First-principles data

Formula  Case  Method  Remark  Result
amorphous Al2O3 with 7.2 OH per nm²  MoF6 adsorbed on a full inhibitor layer of butylphosphonic acid (bound by BuPO3H2 + OH* → PC4H10O3* + H2O; 5.4 per nm²), less one molecule per cell,, 1.11 nm² cell  HSE06-D3(BJ)//r2SCAN+rVV10  not checked against measurements; includes a rearrangement of the surface; one patch of a glass that a learned potential made; the reference layer relaxed to a lower form; the slab has a lower form  molecular adsorption energy (negative if bound) -0.90 eV
amorphous Ga-Zn oxide (Ga:Zn = 1:5)  Ga atom (bonded to 4 O at 1.80 to 1.86 Å), defect-free, quenched sample 1  r²SCAN  such values missed their lab check; a learned potential made the glass  ⁷¹Ga NMR quadrupolar coupling parameter C_Q 17.9 MHz; EFG tensor asymmetry 0.54
product complex for the gas-phase ligand-exchange reaction MoOF4 + Al(CH3)3 → MoO(CH3)F3 + Al(CH3)2F  singlet  ωB97X-V  -  length of the additional F-Al bond between the two reactants 1.86 angstrom; F-Al MBO (additional reactant–reactant bond) 0.51; total Hirshfeld charge of the reactant 1 fragment -0.07 e
decomposition of an adsorbed C6 chain to adsorbed CCCC and adsorbed C2 on aluminum-terminated RuAl(100)  chain-C6: a chain of bare carbon atoms  harmonic transition-state theory on optB88-vdW//rev-vdW-DF2  the same calculation in rev-vdW-DF2 missed its lab check on barriers  log10 kf(200 °C) in s⁻¹ -3.5; log10 kf(300 °C) in s⁻¹ -0.8; log10 kf(400 °C) in s⁻¹ 1.2; log10 kb (s⁻¹ per site, unit coverages) at 300 °C 2.4